| Formula | Space group | Case | Method | Result |
|---|---|---|---|---|
| Cd7ZnTe8 | F-43m | (110) surface | r2SCAN meta-GGA | surface formation energy 0.27 J m-2 |
| LiMg6ScO8 | P4/mmm, #123 | - | r2SCAN+U, scaled to measurement | photoluminescence (PL) emission energy of divalent manganese from r2SCAN with a Hubbard U correction 1.66 eV |
| Ta6AlSb | Pm-3, #200 | - | r2SCAN meta-GGA | D_calc 14.31 g/cm3; energy relative to competing phases 47 meV atom⁻¹; cohesive energy 6.89 eV per atom; DOS at the Fermi level 1.33 per eV per atom |
| In7AlAs8 | F-43m, #216 | point defect Ca_In | the study of a defect (r2SCAN+rVV10, against HSE06's band edges) | formation energy of the defect with the Fermi level at mid-gap, under growth conditions that favour it 1.72 eV; formation energy of the defect on its preferred site (Fermi level at midgap, most favourable chemical potentials) 1.72 eV |
| Sb(TeO3)Cl | Pnma, #62 | - | r2SCAN+rVV10 | K_0 35 GPa |
| Ti3InC2 | P63/mmc | - | DFT (PBEsol) | G 121 GPa; elastic modulus (E) 292 GPa |
| Gd2Al3Si4 | Cmce | - | r2SCAN meta-GGA | mean atomic volume 18.4 Å³/atom |
| Hf2ZrB6 | P6/mmm, #191 | dilute Cu impurity | r2SCAN meta-GGA | ΔH_sol(Cu) 0.86 eV; Cu dissolution enthalpy under solute-saturated conditions 1.12 eV; change in crystal volume on incorporating a single copper impurity 9.4 Å^3; enthalpy of solution at saturation relative to that from the pure element 0.26 eV |
| GdPd2Si2 | I4/mmm, #139 | (112) facet | r2SCAN meta-GGA | surface formation energy 1.42 J m-2 |
| Sn4Sb2P | R-3m | - | r2SCAN+rVV10 | formation energy from the elements 0.00 eV per atom |
| UNiAs2 | P4/nmm, #129 | - | r2SCAN meta-GGA | formation energy from the elements -0.77 eV per atom |
| Sr2Co4GaSi3 | P4mm | - | r2SCAN meta-GGA | K_0 79 GPa |